Computed values

compound & space group & system & functional & remark & result \\
\hline
SrLaZn2Si2 & P-3m1 & (11-20) surface, 4.2 Å film & r2SCAN & - & surface energy 1.14 J/m² \\
rock-salt SnSe & Fm-3m & Fe substituting for Sn, 1 in 16 & MACE-MPA-0 (machine-learned potential) & - & substitution energy 1.54 eV \\
LaTaN2O & Fmm2, No. 42 & Ge on the N site (4-fold site), 1 out of 12 & SOGGA & doubtful: it includes the strain energy of another functional's geometry & substitution energy 5.64 eV \\
BeCdSnPbAs4 & C2, No. 5 & - & HSE06 & doubtful: it includes the strain energy of another functional's geometry & energy of mixing from BeCdSn2As4 and BeCdPb2As4 in the I-4 structure 6.889 meV/atom \\
LaIr2Al3 & Cmcm, No. 63 & (110) surface, t_film = 12.3 Å & r2SCAN & - & work function 3.28 eV \\
Hf2MnRh & P4/mmm, No. 123 & (110) surface, t_film = 8.9 Å & r2SCAN & doubtful & work function 4.11 eV \\
Ni6InSn & P-6m2, No. 187 & neutral In-on-Ni antisite defect (site 1 of 2), 24-atom cell, chemical potentials of the pure elements & LDA & doubtful: it includes the strain energy of another functional's geometry & defect formation energy 0.54 eV \\
SrMg6In6 & C2/m, No. 12 & neutral interstitial In, 26 atoms/cell & HSE06 & - & density of states within about 0.4 eV of the Fermi level 0.309 states/eV per atom \\